At the evGW0@r²SCAN level, MgZn3S2TeSe in Pm, #6 shows a calculated electronic band gap of 2.71 eV.